Simulation summary

Task: estimate the MACE-MPA-0 (machine-learned potential) result for Cu3Fe5 (I4/mmm, tetragonal).
Answer: lowest zone-centre optic mode frequency (negative when imaginary) 115.4 cm^-1

Q: What does SevenNet-l3i5 (machine-learned potential) give for Al2As3P3Sb4 (P3m1, trigonal)?
A: The lowest zone-centre optic mode frequency (negative when imaginary) is -28.48 cm^-1.

Q: What does DFT (PBEsol) give for CdHgS2 (P3m1) (+2.4% biaxial strain in the (10-10) plane, other dimensions held)?
A: The lowest zone-centre optic mode frequency (negative when imaginary) is 35.45 cm^-1.

Task: estimate the MACE-MPA-0 (machine-learned potential) result for PbCaHfZrO6 (F-43m).
Answer: lowest zone-centre optic mode frequency (negative when imaginary) -207.5 cm^-1